Ba2Rh2Zn3 (No. 12) by DFT (r2SCAN) -> 11 component of the elastic stiffness tensor in Voigt notation 89.5 GPa, 12 component of the elastic stiffness tensor in Voigt notation 31.9 GPa, 13 component of the elastic stiffness tensor in Voigt notation 36.9 GPa, 22 component of the elastic stiffness tensor in Voigt notation 109 GPa, 23 component of the elastic stiffness tensor in Voigt notation 61.8 GPa, 33 component of the elastic stiffness tensor in Voigt notation 87.7 GPa
Ho4PdGa12 (Im-3m) by DFT (r2SCAN) -> 11 component of the elastic stiffness tensor in Voigt notation 167 GPa, 12 component of the elastic stiffness tensor in Voigt notation 50.2 GPa, 44 component of the elastic stiffness tensor in Voigt notation 61.8 GPa
C13H12O2 (No. 2) by r²SCAN+rVV10 -> 11 component of the elastic stiffness tensor in Voigt notation 24.8 GPa, 12 component of the elastic stiffness tensor in Voigt notation 8.0 GPa, 13 component of the elastic stiffness tensor in Voigt notation 11.3 GPa, 22 component of the elastic stiffness tensor in Voigt notation 18.6 GPa, 23 component of the elastic stiffness tensor in Voigt notation 7.0 GPa, 33 component of the elastic stiffness tensor in Voigt notation 24.9 GPa
C26H46Si2 (No. 2) by r²SCAN+rVV10 -> 11 component of the elastic stiffness tensor in Voigt notation 15.4 GPa, 12 component of the elastic stiffness tensor in Voigt notation 8.5 GPa, 13 component of the elastic stiffness tensor in Voigt notation 6.3 GPa, 22 component of the elastic stiffness tensor in Voigt notation 24.4 GPa, 23 component of the elastic stiffness tensor in Voigt notation 5.7 GPa, 33 component of the elastic stiffness tensor in Voigt notation 22.5 GPa
VWB3 (No. 63) by DFT (r2SCAN) -> 44 component of the elastic stiffness tensor in Voigt notation 259 GPa, 55 component of the elastic stiffness tensor in Voigt notation 245 GPa, 66 component of the elastic stiffness tensor in Voigt notation 234 GPa
ZrCoGa5 (No. 123) by DFT (r2SCAN) -> 11 component of the elastic stiffness tensor in Voigt notation 225 GPa, 12 component of the elastic stiffness tensor in Voigt notation 47.9 GPa, 13 component of the elastic stiffness tensor in Voigt notation 78.2 GPa, 33 component of the elastic stiffness tensor in Voigt notation 220 GPa, 44 component of the elastic stiffness tensor in Voigt notation 56.0 GPa, 66 component of the elastic stiffness tensor in Voigt notation 57.9 GPa
SrZn2Ge2 (I4/mmm) by DFT (r2SCAN) -> 11 component of the elastic stiffness tensor in Voigt notation 74.0 GPa, 12 component of the elastic stiffness tensor in Voigt notation 52.6 GPa, 13 component of the elastic stiffness tensor in Voigt notation 50.9 GPa, 33 component of the elastic stiffness tensor in Voigt notation 97.0 GPa, 44 component of the elastic stiffness tensor in Voigt notation 31.8 GPa, 66 component of the elastic stiffness tensor in Voigt notation 28.7 GPa
Ti3AuO (Cmcm) by DFT (r2SCAN) -> 11 component of the elastic stiffness tensor in Voigt notation 272 GPa, 12 component of the elastic stiffness tensor in Voigt notation 128 GPa, 13 component of the elastic stiffness tensor in Voigt notation 120 GPa, 22 component of the elastic stiffness tensor in Voigt notation 255 GPa, 23 component of the elastic stiffness tensor in Voigt notation 131 GPa, 33 component of the elastic stiffness tensor in Voigt notation 307 GPa